Calculated properties

| Crystal | Space group | Method | Remark | max. atomic moment [μB] | Js [T] | FM stabilisation energy against the most favourable competing order [meV per magnetic atom] |
|---|---|---|---|---|---|---|
| Bi15Sc16RuS48 | R3 | DFT (r2SCAN) | the magnetic order is undecided | 3.09 | 0.03 | -1 |